Computed values

According to DFT (r2SCAN), MnHfO3 [R32] has a net magnetic moment of 0.0 μB per atom.

According to r2SCAN+rVV10, NbTlF₆ [#148] has a net magnetic moment of 0.0 μB per atom.

According to DFT (LDA), Z phase (NbCrN) has a net magnetic moment of 0.0 μB per atom.

According to DFT (r2SCAN), Ti₂YLiO₆ [#146] has a net magnetic moment of 0.0 μB per atom.